Simulation summary

compound; space group; system; functional; EB referred to the valence-band maximum (VBM) [eV]
Ba3Si2B6O16; P-1; Si 2p3/2 core level; hybrid DFT (HSE06); 99.23